DFT results

| compound | space group | method | remark | enthalpy of mixing ΔH_mix from the I4/mmm end members LaPd4In2 and LaPd4Al2 [meV atom⁻¹] |
|---|---|---|---|---|
| InAlPd4La | I-4m2, no. 119 | LDA (VWN) | doubtful: it includes the strain energy of another functional's geometry | 11.32 |